Computed values

crystal; symmetry; case; method; remark; result
Heusler LiRhGa2; -; DFT-r2SCAN optimised crystal structure; r²SCAN; -; resistivity–mean free path product, constant-λ approximation 8.19 ×10⁻¹⁶ Ω m²
quartz (SiO2); #154; O–Sn complex (O_i–Sn_Si), charge +1, spin 1/2, about C1 symmetry, nucleus: Si with 4 O at 1.58 to 1.74 Å, 2.32 Å from the atom with the most spin; r²SCAN on HSE06 geometries; the isotropic part lacks core polarization; "²⁹Si isotropic hyperfine coupling constant 13.9 MHz; ²⁹Si anisotropic HFCC A_aniso (A∥ = A_iso + 2A_aniso) -0.67 MHz"
platinum silicide PtSi; #62; Cl interstitial (Cl_i); RPBE; "not checked against measurements; the crystal distorts easily, so it may depend on the cell; a host atom left its site as it relaxed"; "ΔE_f relative to the most stable Cl site (Pt-rich limit set by E_f = 0 for a native defect) 2.76 eV; ΔE_f relative to the most stable Cl site (Si-rich limit set by E_f = 0 for a native defect) 2.41 eV; formation energy relative to the most stable Cl site, at the midpoint of the chemical potential range 2.47 eV"
gas-phase reaction Ru(C2Me2)(CO)4 → Ru(C2Me2)(CO)3 + CO; -; C2Me2: 2-butyne; a collision-limit estimate on ωB97M(2)//PBE0-D3(BJ); not checked against measurements; "upper bound on log10(k∞/s⁻¹) at 200 °C 7.8; upper bound on log10(k∞/s⁻¹) at 300 °C 9.6; upper bound on log10(k∞/s⁻¹) at 400 °C 10.8"